Simulation summary

Task: estimate the GGA-PBEsol result for neutral antisite As on the In sublattice (site 1 of 3) in triclinic In3Al3P5As [P1, triclinic] (24-atom host supercell, chemical potentials taken from the elemental phases).
Answer: E_f 1.8 eV

Task: estimate the HSE03 result for Zn substituting for Pd in PdCu5 [Cmmm] (16.7% Zn).
Answer: DOS near EF (about ±0.4 eV) 0.240 states/eV per atom

Task: estimate the GGA-PBEsol result for the (100) surface of BaAu3Si [I4mm] (4.7 Å film).
Answer: surface energy 0.8 J/m^2

Q: What does vdW-DF3-opt1 give for a (110)-oriented film of Zr3Ti2Zn (slab thickness of about 9 Å)?
A: The DOS near EF (about ±0.2 eV) is 1.468 states/eV per atom.

Task: estimate the HSE06 hybrid DFT result for Ti2RuAu [P4/mmm].
Answer: DOS near EF (about ±0.2 eV) 0.669 states/eV per atom and average band velocity magnitude at EF 4.296 10⁵ m/s

Q: What does r2SCAN-L give for a (100)-oriented tetragonal HfNbSn surface [I4/mmm, tetragonal] (slab thickness = 8.0 Å) (remark: doubtful: it includes the strain energy of another functional's geometry)?
A: The surface energy is 1.9 J/m^2.

Q: What does r2SCAN meta-GGA give for tetragonal CrPt2Al [P4/mmm, tetragonal]?
A: The DOS near EF (about ±0.4 eV) is 0.458 states/eV per atom, the spin polarisation in the vicinity of the Fermi level is 38.88 % and the largest single-site spin moment (m_max) is 3.505 μ_B.

Task: estimate the HSE06 hybrid DFT result for the neutral S vacancy (3-fold site) in tetragonal V4PdS8 [I-4m2, tetragonal] (supercell of 26 atoms) (remark: doubtful: the cell, or its vacuum, may be too small for this result).
Answer: DOS near EF (about ±0.4 eV) 0.417 states/eV per atom

Task: estimate the HSE12s result for an atomically thin sheet of monoclinic Hf4NbS10 [C2/m, monoclinic] (1L) (remark: doubtful).
Answer: E_vac − EF 5.5 eV

Task: estimate the r2SCAN+D3(BJ) result for a Ga atom occupying a Zn lattice site in tetragonal Mg2CdZnO4 [P-4m2, tetragonal] (substitution level 1/8).
Answer: substitutional energy -0.6 eV

Task: estimate the r2SCAN+D3(BJ)-ATM+SOC result for the (101) surface of HfV2Ga4 [I4/mmm] (8.0 Å film).
Answer: E_vac − EF 4.7 eV

Task: estimate the DFT-LDA result for Ca6YSe8 [Fm-3m].
Answer: DOS near EF (about ±0.4 eV) 0.392 states/eV per atom

Task: estimate the r2SCAN+rVV10+SOC result for an Al atom occupying a Zn lattice site in tetragonal LiZn2GaS4 [I-42m, tetragonal] (substitution level 1/8).
Answer: substitutional energy 1.3 eV

Q: What does r2SCAN meta-GGA give for the (001) surface of HfTi2Sb [Cmcm] (7.8 Å film)?
A: The average nearest-neighbor distance ⟨dNN⟩ is 2.790 angstrom, the vertical distance between the film's topmost and bottommost nuclei is 6.537 angstrom and the closest atom–atom distance is 2.660 angstrom.

Q: What does rev-vdW-DF2 give for a (001)-oriented pyrite-type GeN2 surface [Pa-3, cubic] (slab thickness = 7.0 Å)?
A: The EA is 4.6 eV.

Q: What does r2SCAN meta-GGA give for In substituting for Zn (next to 2 Cu, 4 Ir and 6 Zn) in Ir2CuZn5 [I4/mmm] (1 in 20)?
A: The lattice constant a is 5.375 angstrom, the lattice constant c is 7.498 angstrom, the mean dopant-site bond length (CN = 12) is 2.737 angstrom and the volume change per atom is 1.851 %.

Task: estimate the r2SCAN+rVV10 result for the neutral O self-interstitial in trigonal NbWIrO9 [P3, trigonal] (supercell of 36 atoms).
Answer: DOS near EF (about ±0.4 eV) 0.303 states/eV per atom

In experiments on undoped ZnO (zinc blende, F-43m), the band gap is 3.27 eV.
Task: estimate the SCAN0 result for a Pb atom occupying a Zn lattice site in cubic ZnO [F-43m, cubic] (substitution level 1/16).
Answer: calculated maximum bandgap in the neighbourhood of the Fermi energy 3.165 eV and calculated energy separation between the highest filled and lowest empty states 3.165 eV

Task: estimate the GGA-PBEsol result for a (001)-oriented monoclinic Na2HgF4 surface [C2/m, monoclinic] (slab thickness = 10.2 Å).
Answer: EA 4.0 eV

Q: What does PBEsol+D3(BJ) give for Sn substituting for Sb in In4P2AsSb [P-4m2] (1 in 4)?
A: The calculated energy separation between the highest filled and lowest empty states is 0.000 eV.

Q: What does DSH give for a Mg atom occupying an In lattice site (5-fold site) in rhombohedral Cd3In2O6 [R3m, rhombohedral] (substitution level 1/6) (remark: doubtful)?
A: The total spin magnetic moment of the cell is 0.000 μ_B and the largest single-site spin moment (m_max) is 0.233 μ_B.

Task: estimate the PBEsol+D3 result for a (010)-oriented monoclinic Ga3Al3Sb2PAs3 surface [Cm, monoclinic] (slab thickness = 18.4 Å).
Answer: EA 4.1 eV

Task: estimate the HSE06 hybrid DFT result for hexagonal Hf2GaC [P63/mmc, hexagonal] (remark: doubtful: it includes the strain energy of another functional's geometry).
Answer: formation enthalpy -0.9 eV atom⁻¹

Task: estimate the GGA-PBEsol result for a (110)-oriented film of PbSbO2I (roughly 11 angstroms thick, using the ordered phase's crystallographic axes, outermost iodine atoms replaced by chlorine).
Answer: EA 3.3 eV